DFT results

tetragonal ordered In₀.₂Ga₀.₄Al₀.₄P [I4̄m2] by PET-OMat-S (machine-learned potential) -> softest optical mode frequency at q = 0 (negative if unstable) 66.03 cm⁻¹
CO2 [R-3c], at 1 GPa by rVV10 -> softest optical mode frequency at q = 0 (negative if unstable) 40.18 cm⁻¹
Ac2SeTeBr2 [P-3m1] by SevenNet-l3i5 (machine-learned potential) -> softest optical mode frequency at q = 0 (negative if unstable) -35.11 cm⁻¹
tetragonal Mg1 Na2 S4 Sn1 [I4̄] by PBEsol -> softest optical mode frequency at q = 0 (negative if unstable) 88.05 cm⁻¹, ⟨ε∞⟩ 4.329, directionally averaged long-wavelength refractive index 2.081, double refraction (ne − no) 0.007
orthorhombic Ir1 Mn1 Ni1 V1 [Pmmm] by LDA -> softest optical mode frequency at q = 0 (negative if unstable) 151.2 cm⁻¹
tetragonal Co1 Ir1 Os4 Si2 [P4̄m2] by PBEsol -> softest optical mode frequency at q = 0 (negative if unstable) 47.14 cm⁻¹
monoclinic ordered InGeTe₀.₇₅S₀.₂₅ [Pm] by PET-OMat-S+D3(BJ) (machine-learned potential) -> softest optical mode frequency at q = 0 (negative if unstable) 30.26 cm⁻¹
monoclinic ordered GaAsSe₁.₅Te₁.₅ [P2/m] by rVV10 -> softest optical mode frequency at q = 0 (negative if unstable) -76.52 cm⁻¹